{"compound": "Ti2WSi3Ge3", "space_group": "C2", "method": "GGA-PBEsol", "formation enthalpy [eV/atom]": -0.5}
{"compound": "V2TaNbAs4Br4", "system": "two-dimensional crystal", "method": "optB86b-vdW", "net spin moment [μ_B/atom]": 0.2}
{"compound": "perovskite MgGeO3", "space_group": "Pnma", "system": "(001) surface, 5.0 Å film", "method": "r²SCAN", "E_vac − E_CBM [eV]": 3.6}
{"compound": "CeAl2", "space_group": "Fd-3m", "system": "neutral Ce-on-Al antisite, 24-atom cell", "method": "GGA-PBEsol", "M_tot per cell [μ_B]": 5.099, "largest atomic spin magnetic moment [μ_B]": 0.487}